DFT results

## Eu2Cl3F [Pn-3m]
SevenNet-l3i5 (machine-learned potential) results
remark: doubtful: the cell and its end members may not have kept one structure
alloy formation enthalpy from the Fm-3m parent compounds EuF$_2$ and EuCl$_2$: 111.1 meV per atom